Simulation summary

Calculations on triclinic Ag1 Al27 Sn14 Te14 [P1, triclinic] with HSEsol yield a calculated Eg of 0.8 eV.
Calculations on cubic Cu1 Pt1 [Fd3̄m, cubic] with r²SCAN yield a calculated Eg of 0.0 eV.
With HSE, we obtain for tetragonal Ba1 O7 Rb2 Ta2 [I4/mmm, tetragonal] a calculated Eg of 3.6 eV.
With r²SCAN, we obtain for tetragonal Co3 Cu5 In16 [P4/mmm, tetragonal] a calculated Eg of 0.0 eV.
With r²SCAN+U, we obtain for Ca3CuFe12Ti16O48 [Cm] a calculated Eg of 0.9 eV.
Calculations on trigonal F20 Nb6 Sr3 [P3̄c1, trigonal] with r²SCAN yield a calculated Eg of 1.5 eV.
As measured, LaCrO3 (Pnma) has an optical gap of 3.4 eV (orthorhombic, optical measurement). With r²SCAN, we obtain for orthorhombic LaCrO₃ a calculated Eg of 2.5 eV.
Calculations on TlCd2O2(BO3) [Pbam] with HSE yield a calculated Eg of 1.9 eV.
With HSE, we obtain for tetragonal Li2 O4 Pb1 Si1 [I4̄2m, tetragonal] a calculated Eg of 4.4 eV.
Calculations on tetragonal Al1 Cs1 Te2 [I4̄2d, tetragonal] with DD-RSH-CAM with spin-orbit coupling yield a calculated Eg of 3.4 eV.
With HSE, we obtain for tetragonal Cd8 Cu1 Gd1 Hg22 S32 [P4̄2m, tetragonal] a calculated Eg of 0.7 eV.
With HSE, we obtain for monoclinic Ba2 O6 Sr1 [C2/m, monoclinic] a calculated Eg of 4.0 eV.
With HSE, we obtain for Ca9Ge2S8 [P2] a calculated Eg of 1.6 eV.
Experimentally, Mo3 Se4 (R-3) has a band gap of 0 eV (Chevrel phase, a metal, no gap). Calculations on rhombohedral Mo3 Se4 [R3̄, rhombohedral] with HSE yield a calculated Eg of 0.0 eV.
With HSE, we obtain for cubic Ca2 Se1 Te1 [Fd3̄m, cubic] a calculated Eg of 2.4 eV.
Calculations on orthorhombic O5 P1 Ta1 [Cmcm, orthorhombic] with evGW0 yield a calculated Eg of 5.8 eV.
Calculations on cubic Se3 Y2 [Ia3̄, cubic] with HSE yield a calculated Eg of 2.7 eV.
Calculations on AgGa6Br6Cl5 [P1] with r²SCAN+rVV10 yield a calculated Eg of 1.8 eV.
Calculations on monoclinic Nd1 S6 Tm3 [P2₁/m, monoclinic] with HSE (remark: 4f levels left out) yield a calculated Eg of 1.8 eV.
Calculations on triclinic Cr3 O16 Ti2 W1 [P1̄, triclinic] with HSE yield a calculated Eg of 3.0 eV.
Calculations on tetragonal Hg1 Mg1 Se4 Zn2 [I4̄2m, tetragonal] with DD-r²SCANH with spin-orbit coupling yield a calculated Eg of 2.2 eV.
With HSE, we obtain for rhombohedral B2 Bi1 O6 Sc1 [R3̄, rhombohedral] a calculated Eg of 5.1 eV.
With r²SCAN0, we obtain for triclinic Al5 F18 Mn1 [P1̄, triclinic] a calculated Eg of 5.0 eV.
Calculations on trigonal Al1 As2 Ga1 O8 [P3̄1m, trigonal] with HSE yield a calculated Eg of 4.0 eV.